DFT results

Crystal  Symmetry  Theory  net magnetization [μB/atom]  expt.
NiSc4N3  P4/mmm  r²SCAN  0.00  -
Rb2CdZn2Sn2Sb6  I-42m, #121  r²SCAN  0.00  -
Sn8Si4TeSe5S10  P1, #1  r2SCAN+rVV10  0.00  -
LiCuMn7Te12  P-3m1, #164  r²SCAN  1.29  -
KFeS2  C2/m  r²SCAN  0.00  -
α-BiFeO3  -  r2SCAN+U  0.00  BiFeO3 (perovskite): saturation moment per atom = 0.01 μB (in a saturating field, 5 K, weak ferromagnetism of canted antiferromagnet, epitaxial film, SQUID magnetometry)
NSOF7  P1, #1  rev-vdW-DF2  0.00  -
HfTaC2  P4/mmm, #123  r²SCAN  0.00  -